DFT results

r2SCAN gives Sc2HfTaRu4 in P4/mmm a bulk resistivity at room temperature of 4 μΩ-cm.